Simulation summary

Calculations on a neutral S vacancy (next to 2 Cd and 2 Mg) in MgCd5S2Te4 (Cm) (24-atom cell, from the pure elements) with r²SCAN yield a defect formation enthalpy ΔH_f of 3.5 eV.
Calculations on neutral V_Te in ordered PbS0.5Se0.25Te0.25 (Pm) (32-atom host supercell, chemical potentials taken from the elemental phases) with rVV10 yield a defect formation enthalpy ΔH_f of 1.6 eV.
Calculations on neutral V_Ga (site 6 of 6) in InGa6P7 (R3m) (42-atom host supercell, chemical potentials taken from the elemental phases) with GGA-PBEsol (remark: doubtful) yield a defect formation enthalpy ΔH_f of 4.3 eV.
Calculations on neutral V_Pd in Ba4PtPd2 (I-42d) (28-atom host supercell, chemical potentials taken from the elemental phases) with GGA-PBEsol yield a defect formation enthalpy ΔH_f of 0.7 eV.
Calculations on neutral Cu_Ni in Ni3Cu3S8 (R-3m) (28-atom host supercell, chemical potentials taken from the elemental phases) with r²SCAN+rVV10 yield a defect formation enthalpy ΔH_f of 1.1 eV.
Calculations on neutral V_Ag in BaLaAgS3 (C2/m) (36-atom host supercell, chemical potentials taken from the elemental phases) with vdW-DF2 (remark: doubtful: it includes the strain energy of another functional's geometry) yield a defect formation enthalpy ΔH_f of 1.0 eV.
Calculations on neutral C_i in NiAu3 (P4/mmm) (Au-rich environment, 32 atoms per supercell) with mBEEF (remark: doubtful: it includes the strain energy of another functional's geometry) yield a defect formation enthalpy ΔH_f of 1.3 eV.
With r²SCAN, we obtain for neutral Ni_Si in SrNi3Si2 (P63/mmc) (36-atom host supercell, chemical potentials taken from the elemental phases) a defect formation enthalpy ΔH_f of 2.2 eV.